DFT results

Formula  Symmetry  Case  Method  Remark  Result
reaction AlH3(N(CH3)3)* → AlH2(N(CH3)3)* + H* on Al/Ni-terminated NiAl(110) precovered with 3.0 Me-amd per nm²  -  1.64 nm² cell, Me-amd: N,N'-dimethylacetamidinate  rev-vdW-DF2  this method missed its lab check on clean surfaces' barriers; getting through the layer probably has a higher barrier; it binds differently on the clean surface; the clean surface's cell may differ in width  energy of the transition state less that on the clean surface, both relative to the gas 1.56 eV
cadmium(II) telluride  -  Te_i defect, net spin 0 μB at charge +2 and 1 μB at charge +1  hybrid DFT (HSE06)  the same atoms are lower as another defect  mass-weighted displacement ΔQ between the charge states (+2/+1) 18.01 amu^½ Å; largest displacement of an atom between the charge states (+2/+1) 1.00 Å
indium gallium zinc oxide  P2/m  F_i-Li_Zn complex, with its cations ordered, net spin 4 μB at charge +2 and 3 μB at charge +1  hybrid DFT (HSE06)  the same atoms are lower as another defect  mass-weighted displacement ΔQ between the charge states (+2/+1) 3.09 amu^½ Å; largest displacement of an atom between the charge states (+2/+1) 0.18 Å
hydroxylated α-cristobalite SiO2(101) with 4.9 single silanols per nm²  -  reaction O-Cu(hfac)* + H2 → O-CuH* + Hhfac (co-reactant's ligand exchange; following O-H* + Cu(hfac)2 → O-Cu(hfac)* + Hhfac; the grafted Cu is bonded to one O of the surface), 1.63 nm² cell  HSE06-D3(BJ)//r²SCAN+rVV10  not checked against measurements  adsorption energy before reaction (negative if bound) -0.20 eV; reaction energy (from the separated reactants to the separated products) 1.36 eV; reaction energy (from the separated reactants to the adsorbed products, before desorption) 0.86 eV; desorption energy of the gaseous product 0.51 eV